Compound & Symmetry & Method & Remark & Hole mass (harmonic mean over directions) [m_e] \\
\hline
half-Heusler TiCoAs & - & OFR2 & doubtful & 0.694 \\
BeCdSi$_2$P$_4$ & I$\bar{4}$ & GLLB-SC & - & 0.342 \\